Simulation summary

the C_O-H complex near the amorphous Al2O3/bixbyite In2O3(001) interface (0.4 Å into the amorphous Al2O3 from interface 1) was studied in HSE (remark: one site in one model; the defect moves or rebonds away from this site; this method missed its lab check), where its Fermi contact term of the C-13 hyperfine interaction on the highest-spin-density atom, charge state +4 equals 267.8 MHz.

Within HSE, a Si vacancy with added H near the interface of nitrided SiO2 on 4H-SiC(11-20) (2.2 Å into the 4H-SiC from interface 1) (remark: one site in one model; a broken-symmetry spin state; this method missed its lab check) is found to have a Fermi contact term of the C-13 hyperfine interaction on the highest-spin-density atom, charge state 0 of 101.1 MHz.